{"formula": "Cs2SiAs2", "sg": "#72", "case": "Sn_As, 12.5% Sn doping", "xc": "DFT (PBEsol)", "total spin magnetic moment of the cell [μB]": 1, "max. atomic spin moment ms [μB]": 0.160}
{"formula": "aluminum vanadate (AlVO4)", "sg": "#186", "case": "Zn_Al, 1 out of 6", "xc": "DFT (PBE)", "total spin magnetic moment of the cell [μB]": 1.004, "max. atomic spin moment ms [μB]": 0.064}
{"formula": "BAl3P2As2", "sg": "#156", "case": "neutral V_As (next to 1 Al and 3 B), 32-atom supercell", "xc": "r2SCAN meta-GGA", "total spin magnetic moment of the cell [μB]": 1.002, "max. atomic spin moment ms [μB]": 0.180}
{"formula": "GeC7", "sg": "#215", "case": "neutral V_C (next to 3 C and 1 Ge), 64-atom supercell", "xc": "r2SCAN meta-GGA", "remark": "doubtful: the moment doesn't fit the electron count, so bands are partly filled on this k-mesh", "total spin magnetic moment of the cell [μB]": 1.406, "max. atomic spin moment ms [μB]": 0.114}
{"formula": "Li2TaNbO6", "sg": "#146", "case": "Mo_Ta, 1 out of 4", "xc": "WC", "total spin magnetic moment of the cell [μB]": 0.994, "max. atomic spin moment ms [μB]": 0.570}
{"formula": "demicheleite-(I) (bismuth sulfoiodide)", "sg": "#62", "case": "Te_I, 1 out of 8", "xc": "r²SCAN+D3(BJ)", "total spin magnetic moment of the cell [μB]": 0.999, "max. atomic spin moment ms [μB]": 0.448}
{"formula": "YScInN3", "sg": "#65", "case": "neutral V_Y (site 2 of 2), 24-atom supercell", "xc": "LAK", "remark": "doubtful", "total spin magnetic moment of the cell [μB]": 2.999, "max. atomic spin moment ms [μB]": 0.346}
{"formula": "Mo4Se4TeS3", "sg": "#8", "case": "Sb_Se (site 1 of 4), 1 out of 8", "xc": "HSE06 hybrid DFT", "remark": "doubtful", "total spin magnetic moment of the cell [μB]": 0.500, "max. atomic spin moment ms [μB]": 0.080}
{"formula": "MoSSe", "sg": "#187", "case": "Cl_Se, 1 out of 8", "xc": "r2SCAN meta-GGA", "remark": "doubtful", "total spin magnetic moment of the cell [μB]": 0.127, "max. atomic spin moment ms [μB]": 0.038}
{"formula": "sulvanite-type Cu3TaSe4", "sg": "P-43m", "case": "neutral Cu-on-Ta antisite, 32-atom cell", "xc": "r2SCAN meta-GGA", "total spin magnetic moment of the cell [μB]": 2, "max. atomic spin moment ms [μB]": 0.253}
{"formula": "MgZn5O6", "sg": "#8", "case": "N_O (site 5 of 6), 8.33% N doping", "xc": "DFT (PBE)", "remark": "doubtful: the moment doesn't fit the electron count, so bands are partly filled on this k-mesh", "total spin magnetic moment of the cell [μB]": 0.892, "max. atomic spin moment ms [μB]": 0.287}
{"formula": "GaAl2P2As", "sg": "#156", "case": "Hg_Al (next to 3 As and 1 P), 1 out of 8", "xc": "DFT (PBE)", "remark": "doubtful", "total spin magnetic moment of the cell [μB]": 0.419, "max. atomic spin moment ms [μB]": 0.047}
{"formula": "Bi2SO5", "sg": "#39", "case": "Sn_Bi (8-fold site), 1 out of 8", "xc": "PBEsol+D3", "total spin magnetic moment of the cell [μB]": 1, "max. atomic spin moment ms [μB]": 0.417}
{"formula": "Ga4Te3Se", "sg": "#156", "case": "P_Te (site 2 of 3), 1 out of 12", "xc": "PBE+D3(BJ)", "remark": "doubtful: the moment doesn't fit the electron count, so bands are partly filled on this k-mesh", "total spin magnetic moment of the cell [μB]": 0.552, "max. atomic spin moment ms [μB]": 0.030}
{"formula": "In2ScN3", "sg": "#36", "case": "neutral V_In (site 1 of 2), 24-atom supercell", "xc": "r2SCAN meta-GGA", "total spin magnetic moment of the cell [μB]": 3, "max. atomic spin moment ms [μB]": 0.693}
{"formula": "SnGeSiN4", "sg": "#9", "case": "neutral V_N (site 1 of 4), 28-atom supercell", "xc": "DFT (PBEsol)", "total spin magnetic moment of the cell [μB]": 0.999, "max. atomic spin moment ms [μB]": 0.147}
{"formula": "HfZrSiGeO8", "sg": "I-4", "case": "Nb substituting for Zr, 1 in 4", "xc": "DFT (PBE)", "total spin magnetic moment of the cell [μB]": 1}
{"formula": "Hf9Si9C16P2", "sg": "#160", "case": "long dopant–dopant distance", "xc": "DFT-LDA", "remark": "doubtful", "total spin magnetic moment of the cell [μB]": 0.111, "max. atomic spin moment ms [μB]": 0.009}
{"formula": "MgZn2Te3", "sg": "#156", "case": "Sb_Mg, 1 out of 4", "xc": "r2SCAN meta-GGA", "remark": "doubtful: the moment doesn't fit the electron count, so bands are partly filled on this k-mesh", "total spin magnetic moment of the cell [μB]": 0.777, "max. atomic spin moment ms [μB]": 0.227}
{"formula": "Zr3SiO8", "sg": "#215", "case": "neutral V_Si, 48-atom supercell", "xc": "r²SCAN+rVV10", "total spin magnetic moment of the cell [μB]": 4, "max. atomic spin moment ms [μB]": 0.683}
{"formula": "MgNi4S8", "sg": "R-3m", "case": "Sn substituting for Ni (site 2 of 2), 1 in 8", "xc": "r2SCAN meta-GGA", "total spin magnetic moment of the cell [μB]": 3.904, "max. atomic spin moment ms [μB]": 1.389}
{"formula": "H4NF", "sg": "P63mc", "case": "Si substituting for N, 1 in 6", "xc": "WC", "total spin magnetic moment of the cell [μB]": 1, "max. atomic spin moment ms [μB]": 0.147}
{"formula": "cubic perovskite strontium titanate", "case": "In_Ti, 1 out of 8", "xc": "DFT (PBE)", "remark": "doubtful", "total spin magnetic moment of the cell [μB]": 0.295, "max. atomic spin moment ms [μB]": 0.025}
{"formula": "Ba3ZrSn2O9", "sg": "#123", "case": "neutral V_Sn, 30-atom supercell", "xc": "DFT (PBE)", "total spin magnetic moment of the cell [μB]": 3.999, "max. atomic spin moment ms [μB]": 0.506}
{"formula": "ZrTiO4", "sg": "I-4m2", "case": "neutral Zr vacancy, under -1% of biaxial strain in the (001) plane, 30-atom cell", "xc": "DFT (PBEsol)", "total spin magnetic moment of the cell [μB]": 4, "max. atomic spin moment ms [μB]": 0.855}
{"formula": "HfSnO4", "sg": "Cmmm", "case": "Sb substituting for Sn, under +3% of biaxial strain in the (001) plane ({001} on the underlying tetragonal axes), 1 in 4", "xc": "r²SCANh", "remark": "doubtful", "total spin magnetic moment of the cell [μB]": 0.000, "max. atomic spin moment ms [μB]": 0.000}
{"formula": "Mg2ZnO3", "sg": "#164", "case": "Na_Mg, 1 out of 8", "xc": "DFT (PBEsol)", "remark": "doubtful: the moment doesn't fit the electron count, so bands are partly filled on this k-mesh", "total spin magnetic moment of the cell [μB]": 0.807, "max. atomic spin moment ms [μB]": 0.093}
{"formula": "Na2Mn2AsSb", "sg": "P4mm", "case": "neutral Sb vacancy, 24-atom cell", "xc": "DFT (PBEsol)", "remark": "doubtful", "total spin magnetic moment of the cell [μB]": 0.427, "max. atomic spin moment ms [μB]": 3.587}
{"formula": "Mg2CdZn3S6", "sg": "#156", "case": "neutral V_Mg (site 2 of 2), 36-atom supercell", "xc": "DFT (PBE)", "remark": "doubtful: the moment doesn't fit the electron count, so bands are partly filled on this k-mesh", "total spin magnetic moment of the cell [μB]": 1.735, "max. atomic spin moment ms [μB]": 0.210}
{"formula": "In2PAs", "sg": "#160", "case": "Si_In (next to 4 As), 25% Si doping", "xc": "DFT (PBEsol)", "remark": "doubtful", "total spin magnetic moment of the cell [μB]": 0.089, "max. atomic spin moment ms [μB]": 0.025}
{"formula": "GaAlN2", "sg": "#156", "case": "Zn_Al, 11.1% Zn doping", "xc": "DFT (PBEsol)", "remark": "doubtful: the moment doesn't fit the electron count, so bands are partly filled on this k-mesh", "total spin magnetic moment of the cell [μB]": 0.706, "max. atomic spin moment ms [μB]": 0.066}
{"formula": "zinc-blende SiGe", "sg": "#216", "case": "In_Si, 1 out of 27", "xc": "mBJ", "remark": "doubtful", "total spin magnetic moment of the cell [μB]": 0.250, "max. atomic spin moment ms [μB]": 0.027}